First-principles data

Calculations on HfZrAu₂ (P4mm) with PET-OMAD-S (machine-learned potential) (remark: without LO-TO splitting) yield a highest zone-center phonon frequency of 189 cm⁻¹.